HSE06 on r2SCAN geometries predicts that SnO2 (P42/mnm) heavily doped with Ti to 1.7×10²¹ cm⁻³ (6.25% substitution of Sn) (periodic array of neutral dopants, at the undoped r2SCAN lattice, no spin-orbit coupling) (remark: not checked against measurements) has a mean energy of the lowest Ti d level in the conduction band (above the valence band edge) of 4.23 eV, a bottom of the lowest Ti d level in the conduction band (above the valence band edge) of 4.12 eV, a top of the lowest Ti d level in the conduction band (above the valence band edge) of 4.29 eV, a filling of the lowest Ti d level in the conduction band of 0.0 % and a share on Ti of the lowest Ti d level in the conduction band of 62 %.